DFT results

chlorine-terminated silicon (100) in the 2×1 reconstruction (one Cl at each end of every dimer), one impact of a neutral 50 eV Ar atom, incident at 55° from the normal, on a line that passes 1.76 Å from Cl 1.9 Å above the top and 0.50 Å from Cl 1.9 Å above the top, slab at 0 K, depths below the host's highest atom, negative above it; r²SCAN molecular dynamics (remark: one trajectory, not a mean); kinetic energy carried by the projectile 0.8 fs into the trajectory: 50.02 eV; kinetic energy carried by the projectile 5 fs into the trajectory: 49.98 eV; kinetic energy carried by the projectile 9.2 fs into the trajectory: 49.54 eV; kinetic energy carried by the projectile 13.4 fs into the trajectory: 47.83 eV; kinetic energy carried by the projectile 17.8 fs into the trajectory: 45.01 eV; kinetic energy carried by the projectile 22.2 fs into the trajectory: 44.34 eV